formula; case; theory; remark; result
free-standing (100) slab of polar orthorhombic (Pca21) HfO2 with 6 cation layers; c-axis polarization, substitution of 2 Cl for one O on both sides of the slab (1 per side, cell area 25 Å²); HSE06 on r2SCAN+rVV10 geometries; "not checked against measurements; the bare film is only metastable"; "substitution energy per O replaced with 2 Cl, relative to the clean slab, with HCl as reactant and H2O as by-product (negative if exothermic) -0.660 eV; ionisation energy change ΔIE from the bare film (bulk band-edge reference, two-face average) 0.60 eV"
free-standing (101) slab of polar orthorhombic (Pca21) ZrO2 with 4 cation layers; polar c axis, F⁻ adsorption on the positive face and F-for-O substitution on the negative face, 1 of each per 37 Å² surface cell; PBEsol on r2SCAN+rVV10 geometries; "not checked against measurements; the bare film is only metastable"; energy change relative to the clean slab per surface charge pair added, with HF uptake and H2O release (negative if favourable) -3.164 eV
free-standing (011) slab of polar orthorhombic (Pca21) Hf0.5Zr0.5O2 with 8 cation layers; polarization along c, alternating Hf and Zr planes, 1 Cl⁻ adsorbed on the positive surface and as many H⁺ on the negative surface per 37 Å² cell; one-shot HSE06 on r2SCAN+rVV10 orbitals and geometries; "not checked against measurements; the bare film is only metastable"; total-energy change per pair of compensating surface charges, relative to the bare film, with HCl consumed (negative if favored) -2.999 eV